* atomic N adsorbed on chlorinated monoclinic HfO2(-111), with 2.3 terminal Cl and 6.9 bridging Cl per nm², coverage 0.76 per nm², reacted: NCl (with Cl from the surface, on Hf): r2SCAN+rVV10 (remark: not checked against measurements; other products may be lower) reactive adsorption energy from the gas (negative if exothermic) -1.70 eV